Within r2SCAN, orthorhombic CsAcMgPoTe2 (space group Cmcm) is found to have a ρ of 5.25 g/cm^3, a formation energy ΔEcp relative to the most competing phases of 10 meV atom⁻¹ and an E_coh of 3.57 eV per atom.
Within r2SCAN+rVV10, hexagonal BiScCl6 (space group P-6) is found to have a ρ of 3.70 g/cm^3, a formation energy ΔEcp relative to the most competing phases of 89 meV atom⁻¹ and an E_coh of 3.61 eV per atom.
Within r2SCAN, cubic LaPtSb (space group F-43m) is found to have a ρ of 9.45 g/cm^3 and a formation energy ΔEcp relative to the most competing phases of 40 meV atom⁻¹.
TaNbB2 (space group Pmc21) was studied in PBE, where its ρ equals 10.73 g/cm^3, its formation energy ΔEcp relative to the most competing phases equals 4 meV atom⁻¹, its E_coh equals 7.72 eV per atom and its density of states at the Fermi level equals 0.21 per eV per atom.
BaLu2O4 (space group Fd-3m) was studied in r2SCAN+rVV10, where its ρ equals 7.89 g/cm^3 and its E_coh equals 6.84 eV per atom.
Within r2SCAN, orthorhombic YWC2 (space group Pnma) is found to have a ρ of 9.46 g/cm^3, an E_coh of 7.21 eV per atom and a density of states at the Fermi level of 0.28 per eV per atom.
monoclinic CuCoF6 (space group C2/m) was studied in r2SCAN+U, where its ρ equals 4.05 g/cm^3 and its formation energy ΔEcp relative to the most competing phases equals 10 meV atom⁻¹.
Within PBE, Sc5MnSi2 (space group Cmcm) is found to have a ρ of 3.53 g/cm^3, a formation energy ΔEcp relative to the most competing phases of 96 meV atom⁻¹, an E_coh of 4.64 eV per atom and a density of states at the Fermi level of 0.92 per eV per atom.